Calculated properties

| Crystal | Case | Functional | Remark | Result |
|---|---|---|---|---|
| gaseous GaMe3(NCMe) | name: (acetonitrile)trimethylgallium | ωB97X-D3(BJ) | - | zero-point vibrational energy 4.199 eV |
| gaseous SiF4(PMe3)⁻ | doublet, in loosely held pieces, anion of: tetrafluoro(trimethylphosphine)silicon | ωB97X-D3(BJ) | the ion is at best metastable | zero-point vibrational energy 3.380 eV |
| gaseous PHMe⁻ | singlet, anion of: hydrido(methyl)phosphorus | ωB97X-D3(BJ) | - | zero-point vibrational energy 1.187 eV; lowest harmonic wavenumber ν̃_min 236 cm-1; highest normal-mode frequency (harmonic) 3074 cm-1 |
| gaseous RuH2(CO)3 | name: tricarbonyldihydridoruthenium | ωB97X-D3(BJ) | - | zero-point vibrational energy 1.114 eV |